Simulation summary

At the PBEsol level, Pb5S5SeSn [Pm, monoclinic] shows a ΔH_mix relative to Pb5SnS6 (P2/m) and Pb5SnSe6 (P2/m) of 2.228 meV atom⁻¹.